Relaxed structures from a DFT study of SiH2I adsorbed on Si-terminated Mo3Si(110) precovered with 14.8 F per nm²

They can include metastable forms and reference structures, such as a clean host or a free molecule. Learned potentials proposed many of the starting structures, and made any amorphous part.

A slab (F20H2IMo48Si25), relaxed in rev-vdW-DF2 with the first 32 atoms held:
96
Lattice="11.9807 0 0 -3.9936 11.2955 0 0 0 25" pbc="T T F"
Si 5.99 0 6
Si 9.984 1.412 6
Si 1.997 2.824 6
Si 5.99 4.236 6
Si -1.997 5.648 6
Si 1.997 7.06 6
Si 5.99 8.472 6
Si -1.997 9.884 6
Mo 0.499 0.706 6.865
Mo 3.494 0.706 6.865
Mo -0.499 3.53 6.865
Mo 8.486 3.53 6.865
Mo 4.493 6.354 6.865
Mo 7.488 6.354 6.865
Mo 0.499 9.178 6.865
Mo 3.494 9.178 6.865
Mo 7.987 0.706 7.729
Mo 5.99 2.118 7.729
Mo 3.994 3.53 7.729
Mo 1.997 4.942 7.729
Mo 0 6.354 7.729
Mo -1.997 7.766 7.729
Mo 7.987 9.178 7.729
Mo 5.99 10.589 7.729
Mo 1.498 2.118 8.594
Mo 10.483 2.118 8.594
Mo 6.489 4.942 8.594
Mo 9.485 4.942 8.594
Mo 2.496 7.766 8.594
Mo 5.491 7.766 8.594
Mo -1.498 10.589 8.594
Mo 1.498 10.589 8.594
Si 4 1.44 9.409
Si 7.967 2.827 9.426
Si 0.018 4.239 9.428
Si 3.984 5.623 9.412
Si 7.979 7.072 9.432
Si 0.008 8.45 9.406
Si 3.992 9.898 9.399
Si 7.99 11.283 9.445
Mo -2.531 9.131 10.337
Mo 6.525 9.228 10.344
Mo 9.455 0.651 10.388
Mo 6.533 0.771 10.375
Mo 5.46 3.476 10.406
Mo 2.529 3.575 10.396
Mo 1.465 6.286 10.372
Mo -1.464 6.418 10.392
Mo 9.989 3.531 11.04
Mo 0.019 10.609 11.031
Mo -0.067 2.093 11.111
Mo 8.064 4.981 11.112
Mo 6.009 6.312 11.132
Mo 3.998 7.744 11.059
Mo 2.008 9.182 11.149
Mo 1.988 0.722 11.161
Mo 4.431 10.381 11.946
Mo 4.444 1.877 11.973
Mo 7.554 2.259 11.976
Mo 0.474 4.804 11.991
Mo 3.545 5.156 11.967
Mo 8.415 7.748 12.041
Mo -0.429 7.991 11.965
Mo 7.57 10.644 12.008
Si 5.913 8.351 12.776
Si -1.72 10.048 12.893
Si 2.055 7.6 13.162
Si 1.97 10.682 13.219
Si 10.48 1.806 13.262
Si 1.868 1.964 13.344
Si 6.108 5.002 13.284
Si 9.5 5.24 13.268
F 5.785 1.061 13.59
F 2.122 5.906 13.565
F -3.306 9.508 13.607
F 8.832 1.767 13.712
F 6.594 3.442 13.703
F 1.39 3.541 13.699
F -0.838 5.29 13.719
F 10.731 0.237 13.888
F 3.463 2.24 13.913
F 4.514 4.741 13.889
F 9.23 6.804 13.892
F 0.497 7.649 13.928
F 3.584 10.754 13.893
F -1.223 10.397 14.388
F 10.97 2.623 14.548
F 8.992 4.425 14.548
F 2.922 8.022 14.454
F 6.655 5.746 14.601
F 1.298 10.177 14.578
F 1.282 1.259 14.654
Si 5.784 8.527 15.216
H 5.132 9.832 15.494
H 4.957 7.377 15.653
I 7.832 8.493 16.564

A slab (F20H2IMo48Si25), relaxed in rev-vdW-DF2 with the first 32 atoms held:
96
Lattice="11.9807 0 0 -3.9936 11.2955 0 0 0 25" pbc="T T F"
Si 5.99 0 6
Si 9.984 1.412 6
Si 1.997 2.824 6
Si 5.99 4.236 6
Si -1.997 5.648 6
Si 1.997 7.06 6
Si 5.99 8.472 6
Si -1.997 9.884 6
Mo 0.499 0.706 6.865
Mo 3.494 0.706 6.865
Mo -0.499 3.53 6.865
Mo 8.486 3.53 6.865
Mo 4.493 6.354 6.865
Mo 7.488 6.354 6.865
Mo 0.499 9.178 6.865
Mo 3.494 9.178 6.865
Mo 7.987 0.706 7.729
Mo 5.99 2.118 7.729
Mo 3.994 3.53 7.729
Mo 1.997 4.942 7.729
Mo 0 6.354 7.729
Mo -1.997 7.766 7.729
Mo 7.987 9.178 7.729
Mo 5.99 10.589 7.729
Mo 1.498 2.118 8.594
Mo 10.483 2.118 8.594
Mo 6.489 4.942 8.594
Mo 9.485 4.942 8.594
Mo 2.496 7.766 8.594
Mo 5.491 7.766 8.594
Mo -1.498 10.589 8.594
Mo 1.498 10.589 8.594
Si 11.96 -0.001 9.398
Si 4.007 1.434 9.433
Si 7.986 2.833 9.436
Si 0.007 4.24 9.432
Si 3.982 5.64 9.419
Si 7.99 7.065 9.399
Si -0.004 8.452 9.404
Si 3.99 9.89 9.453
Mo 9.43 0.668 10.315
Mo 6.557 0.765 10.298
Mo 2.529 3.592 10.392
Mo 1.462 6.308 10.39
Mo -1.453 6.408 10.394
Mo -2.521 9.108 10.363
Mo 6.528 9.246 10.391
Mo 5.429 3.434 10.45
Mo 7.965 4.929 11.037
Mo 5.989 6.323 11.003
Mo 2.006 0.641 11.063
Mo 0.029 2.125 11.126
Mo 2.029 9.141 11.128
Mo -0.006 10.579 11.067
Mo 9.965 3.578 11.178
Mo 4.082 7.806 11.153
Mo 8.395 7.615 11.915
Mo 0.396 4.801 11.991
Mo 3.538 5.126 11.958
Mo -0.429 8.002 11.96
Mo 7.579 10.785 11.95
Mo 4.449 1.886 12.114
Mo 7.54 2.21 12.147
Mo 4.445 10.648 12.153
Si 1.952 11.183 12.662
Si 10.057 1.474 12.754
F 6.752 5.453 13.009
Si -1.968 10.344 13.121
Si 1.241 2.304 13.331
Si 2.146 7.784 13.258
Si 9.794 4.868 13.358
Si 5.407 8.008 13.364
F 2.89 2.296 13.63
Si 6.122 3.86 13.63
F 7.093 8.064 13.626
F -1.847 8.664 13.568
F 4.613 4.713 13.744
F 2.417 6.155 13.665
F 9.04 6.34 13.68
F -0.687 5.505 13.821
F 1.137 3.896 13.899
F 0.561 7.739 13.908
F -3.544 10.338 13.896
H 7.575 2.203 14.016
F 5.139 2.494 14.086
F 5.208 9.515 14.054
Si 7.838 0.609 14.297
F 10.367 1.79 14.325
F -1.169 10.865 14.417
F 5.111 7.087 14.638
F 2.821 8.409 14.576
F 0.848 1.554 14.684
F 9.394 4.156 14.729
F 6.646 4.165 15.113
H 8.775 0.634 15.445
I 1.771 11.219 15.614

A slab (F20H2IMo48Si25), relaxed in rev-vdW-DF2 with the first 32 atoms held:
96
Lattice="11.9807 0 0 -3.9936 11.2955 0 0 0 25" pbc="T T F"
Si 5.99 0 6
Si 9.984 1.412 6
Si 1.997 2.824 6
Si 5.99 4.236 6
Si -1.997 5.648 6
Si 1.997 7.06 6
Si 5.99 8.472 6
Si -1.997 9.884 6
Mo 0.499 0.706 6.865
Mo 3.494 0.706 6.865
Mo -0.499 3.53 6.865
Mo 8.486 3.53 6.865
Mo 4.493 6.354 6.865
Mo 7.488 6.354 6.865
Mo 0.499 9.178 6.865
Mo 3.494 9.178 6.865
Mo 7.987 0.706 7.729
Mo 5.99 2.118 7.729
Mo 3.994 3.53 7.729
Mo 1.997 4.942 7.729
Mo 0 6.354 7.729
Mo -1.997 7.766 7.729
Mo 7.987 9.178 7.729
Mo 5.99 10.589 7.729
Mo 1.498 2.118 8.594
Mo 10.483 2.118 8.594
Mo 6.489 4.942 8.594
Mo 9.485 4.942 8.594
Mo 2.496 7.766 8.594
Mo 5.491 7.766 8.594
Mo -1.498 10.589 8.594
Mo 1.498 10.589 8.594
Si 3.99 1.428 9.428
Si 0.003 4.251 9.407
Si 3.989 5.618 9.416
Si 8.006 7.063 9.408
Si -0.015 8.447 9.406
Si 3.982 9.894 9.443
Si -3.991 11.287 9.404
Si 7.987 2.815 9.477
Mo 9.411 0.666 10.304
Mo 6.527 0.766 10.338
Mo 5.476 3.489 10.389
Mo 2.536 3.579 10.368
Mo 1.46 6.285 10.388
Mo -1.455 6.411 10.403
Mo -2.537 9.103 10.38
Mo 6.524 9.259 10.375
Mo -0.018 2.126 11.041
Mo 6.01 6.426 11.038
Mo 4.009 7.751 11.025
Mo 0.001 10.573 11.03
Mo 7.928 4.948 11.09
Mo 2.017 9.117 11.121
Mo 1.987 0.682 11.21
Mo 9.948 3.596 11.166
Mo 0.489 4.69 11.948
Mo 7.514 10.814 11.947
Mo 4.479 1.908 11.959
Mo 3.57 5.058 11.968
Mo 8.461 7.54 11.967
Mo -0.436 8.018 11.963
Mo 4.436 10.572 12.053
Mo 7.505 2.126 12.258
Si 10.069 1.519 12.736
Si 1.946 11.166 12.772
Si 2.004 2.207 13.234
Si 5.829 7.686 13.306
Si 2.145 7.899 13.331
Si -2.049 10.535 13.31
Si 9.962 4.764 13.399
F 1.96 3.93 13.508
F -1.786 8.856 13.581
Si 6.314 3.78 13.743
F 4.741 4.449 13.709
F 2.669 6.34 13.681
F 9.536 6.377 13.659
F 5.365 9.259 13.694
F 7.113 5.215 13.784
F -0.408 5.015 13.927
F 0.566 7.625 13.913
F 7.41 7.935 13.88
F -3.662 10.432 13.938
F 3.549 2.145 13.973
H 7.901 2.107 14.089
F 1.13 10.678 14.107
F 10.492 1.817 14.283
Si 7.872 0.507 14.431
F 1.113 1.898 14.527
F 5.217 6.978 14.603
F 2.784 8.6 14.622
F -1.361 10.982 14.679
F 9.379 4.171 14.764
H 9.197 0.097 14.96
F 6.244 3.423 15.302
I 6.633 0.443 16.549

A slab (F20H2IMo48Si25), relaxed in rev-vdW-DF2 with the first 32 atoms held:
96
Lattice="11.9807 0 0 -3.9936 11.2955 0 0 0 25" pbc="T T F"
Si 5.99 0 6
Si 9.984 1.412 6
Si 1.997 2.824 6
Si 5.99 4.236 6
Si -1.997 5.648 6
Si 1.997 7.06 6
Si 5.99 8.472 6
Si -1.997 9.884 6
Mo 0.499 0.706 6.865
Mo 3.494 0.706 6.865
Mo -0.499 3.53 6.865
Mo 8.486 3.53 6.865
Mo 4.493 6.354 6.865
Mo 7.488 6.354 6.865
Mo 0.499 9.178 6.865
Mo 3.494 9.178 6.865
Mo 7.987 0.706 7.729
Mo 5.99 2.118 7.729
Mo 3.994 3.53 7.729
Mo 1.997 4.942 7.729
Mo 0 6.354 7.729
Mo -1.997 7.766 7.729
Mo 7.987 9.178 7.729
Mo 5.99 10.589 7.729
Mo 1.498 2.118 8.594
Mo 10.483 2.118 8.594
Mo 6.489 4.942 8.594
Mo 9.485 4.942 8.594
Mo 2.496 7.766 8.594
Mo 5.491 7.766 8.594
Mo -1.498 10.589 8.594
Mo 1.498 10.589 8.594
Si -0.002 0.008 9.435
Si 3.997 1.426 9.43
Si 7.965 2.826 9.448
Si -0.006 4.243 9.408
Si 4.004 5.646 9.418
Si 8 7.072 9.394
Si -0.013 8.455 9.408
Si 4 9.9 9.437
Mo 9.441 0.655 10.301
Mo 2.509 3.553 10.345
Mo 6.519 9.25 10.29
Mo 6.53 0.804 10.431
Mo 5.44 3.498 10.382
Mo 1.483 6.318 10.366
Mo -1.431 6.4 10.365
Mo -2.53 9.103 10.408
Mo 1.999 9.223 11.043
Mo 0.037 10.583 11.021
Mo 2.03 0.615 11.13
Mo 0.054 2.087 11.139
Mo 9.973 3.49 11.084
Mo 8.005 4.97 11.147
Mo 5.998 6.41 11.083
Mo 3.967 7.811 11.18
Mo 0.45 4.795 11.934
Mo 3.465 5.057 11.921
Mo 4.382 2.12 12.04
Mo 8.304 7.603 11.98
Mo -0.373 7.807 12.012
Mo 7.519 10.623 12
Mo 7.682 2.252 12.13
Mo 4.461 10.541 12.164
Si 10.076 1.374 12.743
Si 5.956 8.572 12.813
Si 2.068 10.79 13.048
F -1.465 4.402 13.069
F 5.326 5.602 13.134
Si 6.435 4.239 13.258
Si 1.177 2.452 13.398
Si 2.85 7.402 13.42
Si -1.81 10.64 13.354
F 5.125 0.821 13.611
Si 9.483 5.831 13.581
F 2.826 2.596 13.669
F 1.22 7.567 13.706
F -1.181 9.111 13.652
F 5.08 3.357 13.81
F -1.001 6.597 13.8
F 2.837 5.727 13.874
F 0.891 4.047 13.961
F -3.348 10.313 13.972
F 8.696 7.341 14.069
F 10.446 1.935 14.23
F 6.047 8.132 14.382
F 1.722 10.004 14.429
F 2.852 0.018 14.639
F 0.849 1.672 14.749
F 6.892 4.777 14.704
Si 4.69 10.779 14.722
F 3.425 7.898 14.819
F 9.329 5.148 15.009
I 7.621 1.855 15.074
H 6.036 11.004 15.331
H 3.892 10.036 15.73

A slab (F20Mo48Si24), relaxed in rev-vdW-DF2 with the first 32 atoms held:
92
Lattice="11.9807 0 0 -3.9936 11.2955 0 0 0 25" pbc="T T F"
Si 5.99 0 6
Si 9.984 1.412 6
Si 1.997 2.824 6
Si 5.99 4.236 6
Si -1.997 5.648 6
Si 1.997 7.06 6
Si 5.99 8.472 6
Si -1.997 9.884 6
Mo 0.499 0.706 6.865
Mo 3.494 0.706 6.865
Mo -0.499 3.53 6.865
Mo 8.486 3.53 6.865
Mo 4.493 6.354 6.865
Mo 7.488 6.354 6.865
Mo 0.499 9.178 6.865
Mo 3.494 9.178 6.865
Mo 7.987 0.706 7.729
Mo 5.99 2.118 7.729
Mo 3.994 3.53 7.729
Mo 1.997 4.942 7.729
Mo 0 6.354 7.729
Mo -1.997 7.766 7.729
Mo 7.987 9.178 7.729
Mo 5.99 10.589 7.729
Mo 1.498 2.118 8.594
Mo 10.483 2.118 8.594
Mo 6.489 4.942 8.594
Mo 9.485 4.942 8.594
Mo 2.496 7.766 8.594
Mo 5.491 7.766 8.594
Mo -1.498 10.589 8.594
Mo 1.498 10.589 8.594
Si 3.982 1.435 9.439
Si 7.992 2.826 9.44
Si 0.004 4.248 9.425
Si 3.962 5.648 9.424
Si 8.011 7.076 9.402
Si -0.004 8.458 9.422
Si 3.984 9.874 9.447
Si -3.984 11.281 9.411
Mo 9.435 0.651 10.27
Mo 6.518 0.753 10.282
Mo 5.449 3.493 10.392
Mo 2.527 3.587 10.39
Mo 1.466 6.293 10.406
Mo -1.449 6.408 10.396
Mo -2.52 9.119 10.383
Mo 6.535 9.245 10.394
Mo 7.949 4.96 11.04
Mo 6.018 6.354 10.99
Mo -0.047 2.11 11.066
Mo 4.07 7.792 11.118
Mo 0.03 10.605 11.085
Mo 1.994 0.696 11.18
Mo 9.944 3.558 11.171
Mo 2.015 9.151 11.167
Mo 4.506 1.923 12
Mo 7.444 2.105 12.041
Mo 0.452 4.696 11.97
Mo 3.593 5.065 11.976
Mo 8.426 7.584 11.956
Mo -0.449 7.991 11.967
Mo 4.443 10.628 12.017
Mo 7.529 10.811 11.963
Si 9.922 1.431 12.8
Si 2.039 11.246 12.852
Si -1.961 10.422 13.203
Si 1.893 2.137 13.267
Si 2.092 7.84 13.333
Si 5.431 8.041 13.305
Si 9.86 4.741 13.398
F -1.89 8.712 13.545
F 1.78 3.831 13.573
Si 6.237 3.709 13.685
F 2.566 6.256 13.679
F 9.332 6.313 13.682
F 7.099 8.072 13.67
F 4.66 4.37 13.784
F 6.967 5.171 13.768
F -0.529 5.05 13.926
F 0.492 7.569 13.899
F 5.147 9.573 13.941
F -3.55 10.421 13.912
F 3.45 2.104 13.961
F 10.175 1.572 14.394
F 1.723 11.062 14.427
F 1.026 1.725 14.546
F -1.131 10.809 14.515
F 5.024 7.129 14.556
F 9.289 4.071 14.728
F 2.656 8.532 14.657
F 6.348 3.142 15.172
